DFT results

| crystal | case | functional | remark | result |
|---|---|---|---|---|
| beta-silicon nitride | Mg_Si-Ti_Si associate, net spin 0 μB at charge -2 and 1 μB at charge -3 | HISS | the pair isn't bound at some charges; such values missed their lab check | reorganization energy in charge state -2, from the optimized geometry of charge state -3 0.82 eV; Huang–Rhys factor for lattice relaxation after the charge-state change -3 → -2, evaluated in charge state -2 9.6; effective vibrational energy ħΩ of the charge -2 state along the -2/-3 configuration coordinate 77 meV; reorganization energy in charge state -3, from the optimized geometry of charge state -2 0.81 eV; Huang–Rhys factor for lattice relaxation after the charge-state change -2 → -3, evaluated in charge state -3 9.9; effective vibrational energy ħΩ of the charge -3 state along the -2/-3 configuration coordinate 73 meV |
| cubic zinc sulphide | P_S defect, net spin 0 μB at charge +1 and 1 μB at charge 0 | DD-r2SCAN | a lower electronic state was found; such values missed their lab check | reorganization energy in charge state +1, from the optimized geometry of charge state 0 0.77 eV; reorganization energy in charge state 0, from the optimized geometry of charge state +1 2.93 eV |